Formula; Case; Method; Remark; ¹⁷O NMR quadrupolar coupling parameter C_Q [MHz]; Asymmetry parameter of the nuclear quadrupole interaction
amorphous indium zinc oxide with an atomic In:Zn ratio of 5:1; "O atom (bonded to 3 In and 1 Zn; 2.56 Å from the defect) at an O vacancy holding two H (charge 0; as two H on metals; the missing O was bonded to 3 In; nearest metals In at 2.0 Å, In at 2.1 Å, In at 2.2 Å, In at 3.3 Å and Zn at 3.3 Å)"; r²SCAN; "such values missed their lab check; a learned potential made the glass"; -2.04; 0.15